compound; space group; theory; result
Sr3Pd3Zn2; #63; DFT (r2SCAN); "strontium 4d density of states at the Fermi energy per eV per strontium atom 0.46; palladium 4d density of states at the Fermi energy per eV per palladium atom 0.12; zinc 3d density of states at the Fermi energy per eV per zinc atom 0.006"
Sr2Cu6Zn3; R-3c; DFT (r2SCAN); "ε_1 at 633 nm -12; imaginary part of the dielectric constant at a wavelength of 633 nm 16"
CsAuS; #63; r2SCAN+rVV10 shifted to the HSE06 gap; "direct-transition absorption onset at α = 1 × 10⁴ cm⁻¹ 3.02 eV; theoretical absorption onset energy minus bandgap 0.30 eV; direct-transition absorption onset at α = 10 × 10⁴ cm⁻¹ 4.02 eV; direct optical absorption coefficient α at λ = 589 nm 0.00 per μm; ideal PCE at 0.5 μm absorber thickness (direct transitions only) 3.7 %"
Y5Zn; P4/mmm; DFT (r2SCAN); ΔH_f -0.09 eV atom⁻¹
BaSr2Al2Sb4; #12; r2SCAN+rVV10; compression modulus 34 GPa
CsLa2Ag3S5; #63; r2SCAN+rVV10; "hole effective mass along the a axis 1.1 m_0; effective mass of holes in the c direction 1.4 m_0; effective mass of holes in the b direction 3.0 m_0"
Mn2Hf3S8; #12; DFT (r2SCAN); ΔH_f -1.55 eV atom⁻¹
Ir2Al8Ge; #12; DFT (r2SCAN); "average Ir Bader charge -5.30 e; average Al Bader charge 1.62 e; average Ge Bader charge -1.85 e"
Sr2BiFeO6; #225; r2SCAN+U; "⟨V_Bader⟩(Sr) 16.8 Å^3; ⟨V_Bader⟩(Bi) 11.6 Å^3; ⟨V_Bader⟩(Fe) 7.1 Å^3; ⟨V_Bader⟩(O) 13.5 Å^3"
BaAg2GeS4; #23; DFT (r2SCAN); ΔH_f -0.93 eV atom⁻¹
La4IrIn2; #12; DFT (r2SCAN); "⟨V_Bader⟩(La) 27.0 Å^3; ⟨V_Bader⟩(Ir) 34.1 Å^3; ⟨V_Bader⟩(In) 40.1 Å^3"
V4GaC2P; P-6m2; DFT (r2SCAN); (ρλ)_max (worst transport axis) 37.2 ×10⁻¹⁶ Ω m²
Mg2VSbO6; #146; DFT (r2SCAN); volume 10.5 Å3/atom
MgAu5Te; P4/mmm; DFT (r2SCAN); "average Mg Bader charge 1.66 e; average Au Bader charge -0.37 e; average Te Bader charge 0.17 e"
CoInSb; #216; DFT (r2SCAN); Fermi-level DOS including spin-orbit effects 0.57 per eV per atom
Sr3Mg3Sn8; #71; DFT (r2SCAN); ΔH_f -0.34 eV atom⁻¹
LiAgNpBr6; P-31c; r2SCAN+rVV10; "m_h* (ab plane) 7.0 m_0; effective mass of holes in the c direction 4.8 m_0"
Sr3ZnPdO6; #167; DFT (r2SCAN); "electron effective mass for density of states calculations 22 m_0; effective DOS N_c (T = 300 K) 2.5e+21 cm^-3; energy of the next conduction band above the lowest one 0.00 eV; effective mass of holes 2.4 m_0; hole DOS mass m_dh 5.1 m_0; N_v at room temperature 2.9e+20 cm^-3"
platinum tetrafluoride; #13; hybrid DFT (HSE06); "theoretical minimum direct band gap 3.74 eV; bandgap calculated with spin–orbit coupling (SOC) 3.63 eV; theoretical minimum direct band gap with spin-orbit coupling 3.78 eV"
C22H36CoN6O12; P-1; r2SCAN+rVV10; theoretical energy gap 1.95 eV
BaAg2Sn2; #139; DFT (r2SCAN); theoretical energy gap 0.00 eV
Hf2ZrCu4Ge4; #71; DFT (r2SCAN); "wavelength of the reflectance dip 700 nm; minimum reflectance of the dip 46 %"
La2RuAl; #8; DFT (r2SCAN); "EFG tensor eigenvalue V_zz for Ru -15.1 ×10²¹ V/m²; ruthenium electric field gradient (EFG) asymmetry parameter 0.45; magnitude of C_Q(Ru) 168 MHz; highest pure quadrupole resonance frequency of ruthenium 48.7 MHz; EFG tensor eigenvalue V_zz for Al -3.38 ×10²¹ V/m²; aluminum electric field gradient (EFG) asymmetry parameter 0.83"
CuSb2; P-3m1; r2SCAN+rVV10; "magnitude of C_Q(Sb) 152 MHz; highest pure quadrupole resonance frequency of antimony 45.6 MHz"